Computed values

When an O atom (bonded to 3 In; 3.64 Å from the defect) at interstitial H (charge -1; as a hydroxyl; nearest metals Ga at 2.6 Å, Zn at 2.6 Å, Ga at 2.7 Å, Zn at 2.7 Å and In at 3.0 Å) in a-InGaZnO<sub>4</sub> cooled at a rate of 270 × 10¹² K/s is calculated with LAK on r2SCAN geometries (remark: such values missed their lab check; a learned potential made the glass; it may ionize in a larger cell; metals trap two of the electrons, and in HSE06 such forms are almost never as stable as charge +1; includes a lasting rearrangement of the glass), the quadrupole coupling C_Q of ¹⁷O is 5.18 MHz.